Computed values

[harmonic transition-state theory on rev-vdW-DF2] N2O* → NO* + N* on Mo(110) precovered with 4.5 N(CH3)2/nm², slab area 1.12 × 10⁻¹⁴ cm² per cell (remark: this method missed its lab check on clean surfaces' barriers; the layer rearranges into a higher form than its reference, and a lower one may exist; any barrier to entering the layer is left out; no saddle, as the path falls straight to the products): log10(reaction probability per collision from the gas) at 300 °C, site blocking by the layer ignored = 0.0
[harmonic transition-state theory on optB88-vdW//rev-vdW-DF2] (CH3)2NNH2(ads) → N(CH3)2(ads) + NH2(ads) on Cl-covered Ir(111), initial Cl coverage 7.8 atoms nm⁻², slab area 1.03 × 10⁻¹⁴ cm² per cell (remark: the same calculation in rev-vdW-DF2 missed its lab check on clean surfaces' barriers; the barrier may be too high, as the path starts above the reactants' lowest state; the saddle has no imaginary mode on a rigid slab; the layer rearranges into a higher form than its reference, and a lower one may exist; the search may have missed a lower arrangement of the layer; any barrier to entering the layer is left out; may be too fast, as any rise to the separated fragments isn't counted): log10(reaction probability per collision from the gas) at 300 °C, site blocking by the layer ignored = -6.7
[harmonic transition-state theory on RPBE//rev-vdW-DF2] elementary step CH3CH2I* → CH2CH2I* + H* on Ru(0001) precovered with 1.9 cyclopentadienyl groups per nm², slab area 1.59 × 10⁻¹⁴ cm² per cell (remark: any barrier to entering the layer is left out; the saddle is mainly another motion than the bond's breaking; may be too fast, as any rise to the separated fragments isn't counted; a reactant or product has no intact minimum; further bonds break past the saddle): log10(reaction probability per collision from the gas) at 300 °C, site blocking by the layer ignored = -4.0
[harmonic transition-state theory on rev-vdW-DF2] reaction Rh(acac)(cod)* → Rh(cyclo[CH2CH2CHCHCH2CHCHCH])(acac)* + H* on Rh(111) precovered with 23.5 B per nm², 1.57 nm² cell, acac: acetylacetonate, cod: 1,5-cyclooctadiene (remark: this method missed its lab check on clean surfaces' barriers; the layer has a lower arrangement that the search missed; the surface itself rearranges; the search may have missed a lower arrangement of the layer; may be too fast, as any rise to the separated fragments isn't counted): common logarithm of the reaction probability per molecule striking the surface from the gas at 300 °C = 0.0